First-principles data

crystal, system, functional, remark, Arrhenius-form activation energy for release of the gaseous product from the surface at 250 °C [eV], log10(k_des/s⁻¹) of the gaseous product at 250 °C
a-SiO2 with an OH site density of 4.1 sites/nm², "reaction [C4H10O3P]* + Mo(cht)(CO)3 → [C4H10O3P]Mo(cht)(CO)2* + CO (Mo(cht)(CO)3 = tricarbonyl(cycloheptatriene)molybdenum) at a full inhibitor layer of butylphosphonic acid (bound by BuPO3H2 + OH* → PC4H10O3* + H2O; 3.4 per nm²), supercell area 1.45 nm², p_gas = 10 Pa", transition-state theory on ωB97M-V//r2SCAN+rVV10, not checked against measurements; one patch of a glass that a learned potential made; the separated products may be too high; the slab has a lower form; with estimated vibrations, 0.73, 8.1